Simulation summary

With r²SCAN + SOC, we obtain for CB electrons in rhombohedral ZnO [R3m, No. 160] a Seebeck coefficient at 600 K and a carrier concentration of 1e+18 cm⁻³ of -376 μV K⁻¹, a Seebeck coefficient at 600 K and a carrier concentration of 1e+19 cm⁻³ of -190 μV K⁻¹ and a Seebeck coefficient at 600 K and a carrier concentration of 1e+20 cm⁻³ of -63 μV K⁻¹.

With r²SCAN + SOC, we obtain for CB electrons in rhombohedral ScKO2 [R-3m, No. 166] a Seebeck coefficient at 600 K and a carrier concentration of 1e+18 cm⁻³ of -664 μV K⁻¹, a Seebeck coefficient at 600 K and a carrier concentration of 1e+19 cm⁻³ of -466 μV K⁻¹, a Seebeck coefficient at 600 K and a carrier concentration of 1e+20 cm⁻³ of -271 μV K⁻¹ and a Seebeck coefficient at 600 K and a carrier concentration of 1e+21 cm⁻³ of -105 μV K⁻¹.